Compound; System; Method; Remark; Segregation energy relative to the equivalent site in bulk CoSi2 (negative if bound), most stable site [eV]
Ni_Si at the Σ5 (310)[001] STGB in fluorite-type CoSi2; solute coverage 1.12 atoms/nm²; RPBE; "not checked against measurements; a lower structure may exist"; -1.33